First-principles data

formula; system; method; remark; W–O_LG distance (LG: leaving group) [Å]; d(W–F) of the forming bond [Å]; angle between the forming bond and the leaving-group bond [degrees]
TS1 for W–O bond cleavage in WO2(OH)-OWO2OH (WO3 cluster model) by aqueous HF2⁻; "1 further explicit water, etchant at 1 mol/L, a path on which the metal first binds the new group; at this point: W-F forms and H transfer"; B3LYP-D4/C-PCM; the vibrations don't confirm a saddle; 1.966; 2.728; 83